DFT results

crystal & system & method & remark & result \\
\hline
bare Ru(0001) & reaction Ru(PhEt)(Et-chd) → Ru(PhEt)* + Et-chd* (Ru(PhEt)(Et-chd) = (1-ethyl-1,4-cyclohexadiene)(ethylbenzene)ruthenium) at a full inhibitor layer of butanal (bound by butanal → C4H7O* + ½ H2; 3.8 per nm²), less one molecule per cell,, 1.57 nm² cell, gas at 10 Pa & transition-state theory on rev-vdW-DF2//r2SCAN+rVV10 & not checked against measurements; a by-product's leaving isn't counted; a spectator ligand has slipped on or left its metal; from a constrained structure, not a true saddle; the inhibitors move aside, over an unknown barrier; with estimated vibrations & log₁₀ of the net reaction rate per surface site (s⁻¹) at 150 °C, side reactions ignored -14.5; log₁₀ of the net reaction rate per surface site (s⁻¹) at 250 °C, side reactions ignored -11.8; log₁₀ of the net reaction rate per surface site (s⁻¹) at 350 °C, side reactions ignored -9.9 \\
a-Si$_3$N$_4$ with 4.3 NH$_2$/nm² and 4.3 NH/nm² & H2O adsorbed on a full inhibitor layer of pivalic acid (bound by tBuCOOH + NH2* → C5H9O2* + NH3; 3.4 per nm²), slab cell with a surface area of 1.16 nm² & HSE06-D3(BJ)//r2SCAN+rVV10 & r2SCAN+rVV10 missed its lab check on layers' densities and losses; one patch of a glass that a learned potential made; the slab has a lower form & adsorption energy for molecular (undissociated) adsorption, negative if favorable -0.34 eV \\